First-principles data

B2 CaCd [Pm-3m]; LDA; average DOS within approximately ±0.2 eV of the Fermi level 0.603 states/eV per atom; mean carrier speed at the Fermi energy 7.115 10⁵ m/s; total energy with respect to the Pnma structure -63.88 meV/atom
rhombohedral Ge<sub>3</sub>Si<sub>3</sub>N<sub>8</sub> [R3, No. 146], -0.75% equibiaxial strain in (0001); PET-MAD-S 1.6+D3(BJ) (machine-learned potential); ΔE vs. the undeformed cell 2.062 meV/atom; average in-plane normal stress (+ tensile, − compressive) -4.318 GPa
Cd4 S2 Se1 Te1 [#38], +0.8% isotropic strain within the (100) plane; PET-OMat-S+D3(BJ) (machine-learned potential); volume per atom 29 Å3/atom
TiNb2Si2C5 [P3m1]; MS2; average DOS within approximately ±0.2 eV of the Fermi level 0.377 states/eV per atom
monoclinic C<sub>8</sub>H<sub>8</sub>Br<sub>4</sub> [P2<sub>1</sub>/c, No. 14], +2.25% biaxial strain parallel to (001), zero out-of-plane strain; HSE06+D3; calculated lowest direct band-gap energy E<sub>dir</sub> 4.591 eV; harmonic mean of the directional hole effective masses 1.776 m₀; ΔE vs. the undeformed cell 0.442 meV/atom; average in-plane normal stress (+ tensile, − compressive) 0.340 GPa
tetragonal SmNiRuGe<sub>2</sub> [I-4m2, No. 119], at p = 1.5 GPa; MVS; magnetic moment 1.2 μ_B/atom
tetragonal HfZrN<sub>2</sub>O [I4mm, No. 107]; SevenNet-0+D3(BJ) (machine-learned potential); ΔH<sub>f</sub> -2.1 eV per atom
SnPt2S3Se3 [P3m1], -0.8% biaxial strain in the (0001) plane; PET-OMat-S+D3(BJ) (machine-learned potential) (remark: doubtful: it relaxed to a cell whose proportions differ from the given one's by over 8%); volume per atom 20 Å3/atom
PdCo2Pt5Ni2 [P2/m], -2% uniaxial strain along [100]; PBEsol; average DOS within approximately ±0.2 eV of the Fermi level 1.187 states/eV per atom; spin polarisation near the Fermi level -44.20 %; highest spin magnetic moment among all atomic sites 1.918 μB; ΔE vs. the undeformed cell 5.392 meV/atom; uniaxial tensile stress (negative in compression) -6.275 GPa
tetragonal Ti<sub>2</sub>HfZrRh<sub>12</sub> [I4/mmm, No. 139]; PET-OMat-S (machine-learned potential); ΔH<sub>f</sub> -0.7 eV per atom
Sn3Si3N8 [R3]; PBEsol; volume per atom 12 Å3/atom
B-Ta2O5 [C2/c]; r2SCAN; ΔH<sub>f</sub> -3.1 eV per atom; vs expt.: Ta2O5 (phase not stated): formation enthalpy = -489 kcal/mol (298 K)
tetragonal AgCu [P4/mmm, No. 123], uniaxial strain ε = +2% along [100]; AM05; average DOS within approximately ±0.2 eV of the Fermi level 0.288 states/eV per atom; mean carrier speed at the Fermi energy 11.79 10⁵ m/s
tetragonal Zn<sub>5</sub>SeTe<sub>4</sub> [I-4, No. 82]; GLLB-SC; harmonic mean of the directional hole effective masses 0.226 m₀
rhombohedral Ta<sub>4</sub>B<sub>3</sub>P [R-3m, No. 166], constrained to the Ta<sub>4</sub>C<sub>3</sub>P lattice; optPBE-vdW; calculated energy gap 0.0 eV
tetragonal Mn<sub>4</sub>PdPtNi<sub>4</sub> [P4/m, No. 83]; PBEsol (remark: doubtful); magnetocrystalline anisotropy energy (positive for an easy axis) 0.217 meV/atom
tetragonal CsRbAg<sub>2</sub>Br<sub>6</sub> [P4/mmm, No. 123], P4/mmm site ordering, fraction of unlike pairs = 67%; PBEsol; density 5.032 g/cm3; mean nearest-neighbour distance 2.877 Å
hexagonal SnS<sub>2</sub> [P-6m2, No. 187]; LDA; median energy of optical excitations 4.949 eV
monoclinic Mn<sub>6</sub>ZnSn [Pm, No. 6], at p = 8 GPa; HSE06 (remark: doubtful: the cells may be in different spin or electronic states, so their differences needn't come from the stated change); average DOS within approximately ±0.2 eV of the Fermi level 0.330 states/eV per atom; highest spin magnetic moment among all atomic sites 3.715 μB
monoclinic Au<sub>8</sub>Zn<sub>2</sub>Al [C2/m, No. 12], -3% equibiaxial strain in (100); r2SCAN; average DOS within approximately ±0.4 eV of the Fermi level 0.259 states/eV per atom; average in-plane normal stress (+ tensile, − compressive) -2.956 GPa
Mg6O5Se [C2/m]; PBEsol; arithmetic mean of the Voigt and Reuss shear moduli 70.25 GPa; VRH-averaged elastic modulus E 177.0 GPa; ν (Hill average) 0.260; longitudinal wave speed c<sub>L</sub> in a polycrystal 7.588 km s⁻¹; transverse elastic wave velocity in the polycrystal 4.320 km s⁻¹
CaIrO3-type MnGeO<sub>3</sub>; PBEsol (remark: not the ground state); ΔH<sub>f</sub> -1.5 eV per atom
tetragonal Zr<sub>4</sub>RuRh [P4/mmm, No. 123]; r2SCAN; cell length a 3.297 Å; lattice parameter c 10.57 Å; density 8.225 g/cm3; mean nearest-neighbour distance 2.840 Å
monoclinic C<sub>4</sub>H<sub>9</sub>Cl<sub>2</sub>F<sub>3</sub>O<sub>3</sub>PSSb [P2<sub>1</sub>/c, No. 14]; HSE06+D3(BJ) (remark: doubtful: the cell isn't fully relaxed); ΔH<sub>f</sub> -0.8 eV per atom
cubic Mn<sub>3</sub>Sn [Pm-3n, No. 223]; BEEF-vdW (remark: not the ground state); average DOS within approximately ±0.2 eV of the Fermi level 0.870 states/eV per atom; spin polarisation near the Fermi level -44.80 %; highest spin magnetic moment among all atomic sites 3.416 μB; total energy with respect to the P63/mmc structure 77.82 meV/atom; vs expt.: Mn3Sn (phase not stated): ordered moment = 3 μB (for Mn, approximate, non-collinear 120 degree order)
monoclinic C<sub>5</sub>H<sub>8</sub>N<sub>4</sub>O<sub>4</sub> [Cc, No. 9]; HSE06+D3(BJ); calculated lowest direct band-gap energy E<sub>dir</sub> 5.042 eV; harmonic mean of the directional hole effective masses 3.550 m₀
tetragonal LaCo<sub>2</sub>Zn<sub>2</sub> [I4/mmm, No. 139]; PBEsol+SOC; average DOS within approximately ±0.2 eV of the Fermi level 0.734 states/eV per atom
monoclinic Te<sub>4</sub>As<sub>3</sub>PS<sub>2</sub> [Cm, No. 8]; r2SCAN+D3(BJ) (remark: doubtful: it includes the strain energy of another functional's geometry); ΔH<sub>f</sub> 0.0 eV per atom
monoclinic C<sub>22</sub>H<sub>14</sub>N<sub>2</sub> [P2<sub>1</sub>/c, No. 14]; optB86b-vdW; conduction-band effective mass 1.64 m₀
PbFe2Cl6 [P-31m], on the lattice of PbMn2Cl6; PBEsol; calculated energy gap 0.0 eV
tetragonal Pb<sub>3</sub>O<sub>4</sub> [P4<sub>2</sub>/mbc, No. 135], -1% equibiaxial strain in (100); PBEsol; conduction-band effective mass 0.36 m₀
orthorhombic Nb<sub>3</sub>Pd<sub>4</sub>Si<sub>4</sub> [Immm, No. 71]; rVV10; calculated energy gap 0.0 eV